DFT results

Formula & Space group & Case & Method & Remark & Result \\
\hline
Sc$_6$AgTe$_2$ (10-10) & P-62m & 6.7 Å thin film & r2SCAN+rVV10 & - & density of states within about 0.2 eV of the Fermi level 1.317 states/eV per atom \\
Y3CuAl5 & - & (10-10) film, about 12 Å thick (on the ordered crystal's own axes) & rVV10 & - & density of states within about 0.2 eV of the Fermi level 0.499 states/eV per atom \\
Pd$_3$Au$_4$ (010) & Immm & 5.9 Å thin film & r2SCAN+SOC & - & density of states within about 0.2 eV of the Fermi level 0.694 states/eV per atom \\
TaWC$_2$ & - & (11-20)-oriented slab, thickness ~7 Å, Mo replacing the outermost Ta atoms & HISS & - & density of states within about 0.2 eV of the Fermi level 0.383 states/eV per atom \\
FeB2 & - & (10-10) film, about 10 Å thick & r2SCAN+SOC & - & density of states within about 0.2 eV of the Fermi level 0.273 states/eV per atom; largest spin moment on one atom 1.967 μB; largest orbital moment on one atom, in size 0.033 μB \\
Ba$_2$IrPdIn$_4$ (010) & Amm2 & 9.0 Å thin film & LDA & - & density of states within about 0.2 eV of the Fermi level 0.528 states/eV per atom \\
IrCo (001) & I4$_1$/amd & 3.7 Å thin film & PBEsol+SOC & - & density of states within about 0.2 eV of the Fermi level 1.905 states/eV per atom; largest spin moment on one atom 1.186 μB; largest orbital moment on one atom, in size 0.072 μB \\
MgSc$_2$Pt$_2$ (100) & P4/mbm & 7.5 Å thin film & PBEsol & doubtful & density of states within about 0.2 eV of the Fermi level 0.808 states/eV per atom \\
Ti$_3$Mo$_2$Pt (010) & Cmmm & 19.9 Å thin film & r2SCAN+SOC & - & density of states within about 0.2 eV of the Fermi level 0.927 states/eV per atom \\
Mg$_2$LaPd$_2$ (100) & I4/mmm & 6.2 Å thin film & r2SCAN+SOC & doubtful & density of states within about 0.2 eV of the Fermi level 0.336 states/eV per atom \\
VWMoGe$_6$ & Fmm2 & - & PBEsol & - & density of states within about 0.2 eV of the Fermi level 0.386 states/eV per atom \\
LaYAg2 & Fm-3m & - & PBEsol & - & density of states within about 0.2 eV of the Fermi level 0.877 states/eV per atom; mean Fermi velocity 3.293 10⁵ m/s; shear modulus (Hill average) 20.32 GPa; Young's modulus (Hill average) 55.22 GPa; elastic constant C11 84.88 GPa; elastic constant C12 55.51 GPa \\
Y$_3$CBi (10-10) & P6$_3$/mmc & 17.5 Å thin film & r2SCAN+SOC & - & density of states within about 0.2 eV of the Fermi level 0.864 states/eV per atom \\
YRhGe (110) & Pnma & 7.2 Å thin film & PBEsol & doubtful: this method may have relaxed the cell to another structure than the given one & density of states within about 0.2 eV of the Fermi level 0.850 states/eV per atom \\
V$_3$Ga$_2$ (100) & P4/mbm & 9.8 Å thin film & r²SCAN & - & density of states within about 0.2 eV of the Fermi level 0.821 states/eV per atom \\
Y$_3$Cu (110) & P4/mmm & 12.2 Å thin film & HSE06 & - & density of states within about 0.2 eV of the Fermi level 1.209 states/eV per atom \\
YIrBi & P-62m & - & PBEsol & - & density of states within about 0.2 eV of the Fermi level 0.519 states/eV per atom; shear modulus (Hill average) 50.27 GPa; Young's modulus (Hill average) 132.2 GPa; elastic constant C11 193.9 GPa; elastic constant C12 95.47 GPa; elastic constant C13 86.96 GPa \\
δ-PtBi$_2$ (100) & - & 11.2 Å thin film & r²SCAN & - & density of states within about 0.2 eV of the Fermi level 0.383 states/eV per atom \\
Gd2Au2Sn & P4/mbm & - & WC & - & density of states within about 0.2 eV of the Fermi level 0.606 states/eV per atom; spin polarisation near the Fermi level -22.63 %; largest spin moment on one atom 6.945 μB \\
Fe$_4$Pd$_5$ & I4/mmm & - & HSE06 & - & density of states within about 0.2 eV of the Fermi level 0.421 states/eV per atom; spin polarisation near the Fermi level -48.88 %; largest spin moment on one atom 3.479 μB \\
Mg5AgSn4 & P4/mmm & - & WC & - & density of states within about 0.2 eV of the Fermi level 0.379 states/eV per atom \\
Mg2Y & I41/amd & (001) surface, 20.6 Å film & PBEsol & - & density of states within about 0.2 eV of the Fermi level 1.131 states/eV per atom \\
MgIrGe (100) & P4/nmm & 8.2 Å thin film & HSE12 & - & density of states within about 0.2 eV of the Fermi level 0.244 states/eV per atom \\
SrAgVTe3 & P21/m & (100) surface, 7.6 Å film & PBEsol & - & density of states within about 0.2 eV of the Fermi level 0.542 states/eV per atom; spin polarisation near the Fermi level 96.30 %; largest spin moment on one atom 2.078 μB \\
CaCu$_2$Ge (10-10) & P6$_3$/mmc & 7.1 Å thin film & PBEsol & doubtful: this method may have relaxed the cell to another structure than the given one & density of states within about 0.2 eV of the Fermi level 0.531 states/eV per atom \\
Ta$_2$Si (100) & I4/mcm & 6.1 Å thin film & HSE06 & - & density of states within about 0.2 eV of the Fermi level 1.067 states/eV per atom \\
NbW$_6$Mo$_5$ (001) & Immm & 20.1 Å thin film & HISS & doubtful & density of states within about 0.2 eV of the Fermi level 0.453 states/eV per atom \\
UCoP$_2$ & P4/nmm & - & r²SCAN & - & density of states within about 0.2 eV of the Fermi level 0.731 states/eV per atom; spin polarisation near the Fermi level 68.20 %; largest spin moment on one atom 2.033 μB \\
YPd2Au8 & - & (100) film, about 7 Å thick (on the ordered crystal's own axes), with Cu for the outermost Au & HSE06 & doubtful & density of states within about 0.2 eV of the Fermi level 0.324 states/eV per atom \\
HfAg (001) & P4/nmm & 19.6 Å thin film & PBEsol & - & density of states within about 0.2 eV of the Fermi level 0.794 states/eV per atom \\
TaAu$_5$ (10-10) & P-62m & 8.5 Å thin film & r²SCAN & - & density of states within about 0.2 eV of the Fermi level 0.650 states/eV per atom \\
HfNiSi$_2$ (100) & P4/nmm & 14.6 Å thin film & PBEsol & - & density of states within about 0.2 eV of the Fermi level 0.564 states/eV per atom \\